Crystal & Space group & System & Theory & Atomic volume [Å3/atom] \\
\hline
InAlP2 & P-4m2 & +3% biaxial strain in the (001) plane & PET-OMat-S+D3(BJ) (machine-learned potential) & 23 \\